Within HSE06-D3(BJ)//r2SCAN+rVV10, the ligand transfer O* + NbCl5 → O-NbCl4* + Cl*, which hands Cl to a top In atom (originally bonded to 5 O) on clean bixbyite In2O3(111) (1.78 nm² surface cell) (remark: not checked against measurements) is found to have a binding energy of the reactant on the surface before reaction (negative if bound) of -3.12 eV.